Simulation summary

formula; space group; functional; result
K2BeS2; Ibam; r²SCAN with spin–orbit coupling; "valence spin splitting 0.00 meV; valence spin splitting coefficient α 0.00 eV Å; conduction spin splitting 0.00 meV; conduction spin splitting coefficient α 0.00 eV Å"
CsRb2K3F6; C2/m; r²SCAN with spin–orbit coupling; "valence spin splitting 0.00 meV; valence spin splitting coefficient α 0.00 eV Å; conduction spin splitting 0.00 meV; conduction spin splitting coefficient α 0.00 eV Å"
TcSbO₂F₈; P2₁/c; r²SCAN with spin–orbit coupling; "valence spin splitting 0.00 meV; valence spin splitting coefficient α 0.00 eV Å; conduction spin splitting 0.00 meV; conduction spin splitting coefficient α 0.00 eV Å"
ZnRaPH; P3m1; r²SCAN with spin–orbit coupling; "valence spin splitting 0.00 meV; conduction spin splitting 0.00 meV"
CdCuAgSiS₄; I-4; r²SCAN with spin–orbit coupling; "valence spin splitting 1 meV; valence spin splitting coefficient α 0.09 eV Å; conduction spin splitting 0.00 meV"
C9H18N4O6; P1; r²SCAN with spin–orbit coupling; "valence spin splitting 5 meV; conduction spin splitting 0.00 meV"
PaTlCs₂S₄; P2/m; r²SCAN with spin–orbit coupling; "valence spin splitting 0.00 meV; valence spin splitting coefficient α 0.00 eV Å; conduction spin splitting 0.00 meV; conduction spin splitting coefficient α 0.00 eV Å"
Ag₂RbCs₃As₂; Pm; r²SCAN with spin–orbit coupling; "valence spin splitting 0.00 meV; valence spin splitting coefficient α 0.06 eV Å; conduction spin splitting 0.00 meV"
La3AsO3; C2/m; r²SCAN with spin–orbit coupling; "valence spin splitting 0.00 meV; valence spin splitting coefficient α 0.00 eV Å; conduction spin splitting 0.00 meV; conduction spin splitting coefficient α 0.00 eV Å"
C₂H₁₀AlB₅N₂O₁₀; Pc; r²SCAN with spin–orbit coupling; "valence spin splitting 0.00 meV; conduction spin splitting 0.00 meV"
CuYSrS₃; Cmcm; r²SCAN with spin–orbit coupling; "valence spin splitting 0.00 meV; valence spin splitting coefficient α 0.00 eV Å; conduction spin splitting 0.00 meV; conduction spin splitting coefficient α 0.00 eV Å"
SnHSe₂; Pm; r²SCAN with spin–orbit coupling; "valence spin splitting 39 meV; valence spin splitting coefficient α 0.32 eV Å; conduction spin splitting 0.00 meV; conduction spin splitting coefficient α 0.12 eV Å"
W₂BiAgO₈; C2/m; r²SCAN with spin–orbit coupling; "valence spin splitting 0.00 meV; valence spin splitting coefficient α 0.00 eV Å; conduction spin splitting 0.00 meV; conduction spin splitting coefficient α 0.00 eV Å"
W₂ZnMgN₄; P-3m1; r²SCAN with spin–orbit coupling; "valence spin splitting 0.00 meV; valence spin splitting coefficient α 0.00 eV Å; conduction spin splitting 0.00 meV; conduction spin splitting coefficient α 0.00 eV Å"
CrCaBa₂N₄; Pmmn; r²SCAN with spin–orbit coupling; "valence spin splitting 0.00 meV; valence spin splitting coefficient α 0.00 eV Å; conduction spin splitting 0.00 meV; conduction spin splitting coefficient α 0.00 eV Å"
AlGaSrSe₄; P4/nbm; r²SCAN with spin–orbit coupling; "valence spin splitting 0.00 meV; valence spin splitting coefficient α 0.00 eV Å; conduction spin splitting 0.00 meV; conduction spin splitting coefficient α 0.00 eV Å"
C₁₃H₁₀N₄O₄; P-1; r²SCAN with spin–orbit coupling; "valence spin splitting 0.00 meV; valence spin splitting coefficient α 0.00 eV Å; conduction spin splitting 0.00 meV; conduction spin splitting coefficient α 0.00 eV Å"
C₈H₇BrClNO; P2₁/c; r²SCAN with spin–orbit coupling; "valence spin splitting 0.00 meV; valence spin splitting coefficient α 0.00 eV Å; conduction spin splitting 0.00 meV; conduction spin splitting coefficient α 0.00 eV Å"
PdLaSbO₆; P312; r²SCAN with spin–orbit coupling; "valence spin splitting 88 meV; conduction spin splitting 22 meV"
C₁₂H₉BrCl₃NO; P-1; r²SCAN with spin–orbit coupling; "valence spin splitting 0.00 meV; valence spin splitting coefficient α 0.00 eV Å; conduction spin splitting 0.00 meV; conduction spin splitting coefficient α 0.00 eV Å"
AlScBa₂S₅; Cmc2₁; r²SCAN with spin–orbit coupling; "valence spin splitting 0.00 meV; conduction spin splitting 0.00 meV"
FrHCl6; C2/m; r²SCAN with spin–orbit coupling; "valence spin splitting 0.00 meV; valence spin splitting coefficient α 0.00 eV Å; conduction spin splitting 0.00 meV; conduction spin splitting coefficient α 0.00 eV Å"
MoO₃; Cmcm; r²SCAN with spin–orbit coupling; "valence spin splitting 0.00 meV; valence spin splitting coefficient α 0.00 eV Å; conduction spin splitting 0.00 meV; conduction spin splitting coefficient α 0.00 eV Å"
AuNa₅O₂Se; P4/mmm; r²SCAN with spin–orbit coupling; "valence spin splitting 0.00 meV; valence spin splitting coefficient α 0.00 eV Å; conduction spin splitting 0.00 meV; conduction spin splitting coefficient α 0.00 eV Å"
AsO₂; C2/c; r²SCAN with spin–orbit coupling; "valence spin splitting 0.00 meV; valence spin splitting coefficient α 0.00 eV Å; conduction spin splitting 0.00 meV; conduction spin splitting coefficient α 0.00 eV Å"
AgLaSrTe₂S; Cmcm; r²SCAN with spin–orbit coupling; "valence spin splitting 0.00 meV; valence spin splitting coefficient α 0.00 eV Å; conduction spin splitting 0.00 meV; conduction spin splitting coefficient α 0.00 eV Å"
RbZnSbBr6; P312; r²SCAN with spin–orbit coupling; "valence spin splitting 75 meV; conduction spin splitting 370 meV"
TlBaVS4; P21/m; r²SCAN with spin–orbit coupling; "valence spin splitting 0.00 meV; valence spin splitting coefficient α 0.00 eV Å; conduction spin splitting 0.00 meV; conduction spin splitting coefficient α 0.00 eV Å"
Bi2Te3; C2/m; r²SCAN with spin–orbit coupling; "valence spin splitting 0.00 meV; valence spin splitting coefficient α 0.00 eV Å; conduction spin splitting 0.00 meV; conduction spin splitting coefficient α 0.00 eV Å"
La4O4Se3; Amm2; r²SCAN with spin–orbit coupling; "valence spin splitting 4 meV; conduction spin splitting 0.00 meV; conduction spin splitting coefficient α 0.13 eV Å"
Ga₂Ca₅As₆; Pbam; r²SCAN with spin–orbit coupling; "valence spin splitting 0.00 meV; valence spin splitting coefficient α 0.00 eV Å; conduction spin splitting 0.00 meV; conduction spin splitting coefficient α 0.00 eV Å"
C₁₂H₁₂CdCl₂N₄; P-1; r²SCAN with spin–orbit coupling; "valence spin splitting 0.00 meV; valence spin splitting coefficient α 0.00 eV Å; conduction spin splitting 0.00 meV; conduction spin splitting coefficient α 0.00 eV Å"